- amorphous SiO2 with 4.1 OH per nm², reaction [C2H3O2]* + Mo(cht)(CO)3 → [C2H3O2]Mo(cht)(CO)2* + CO (Mo(cht)(CO)3 = tricarbonyl(cycloheptatriene)molybdenum) at a full inhibitor layer of acetic acid (bound by AcOH + OH* → C2H3O2* + H2O; 3.4 per nm²), less one molecule per cell,, 1.45 nm² cell, gas at 10 Pa: transition-state theory on rev-vdW-DF2//r2SCAN+rVV10 (remark: not checked against measurements; an unconfirmed saddle; one patch of a glass that a learned potential made; the slab has a lower form; with estimated vibrations) Arrhenius activation energy of the surface reaction starting from the adsorbed state at 250 °C 1.62 eV, log10(k/s⁻¹) from the adsorbed state at 250 °C -2.5, log10 of the rate constant of the reverse reaction in s⁻¹ at 250 °C 9.9, log10 of the probability of reaction per gas-surface collision at 250 °C -14.9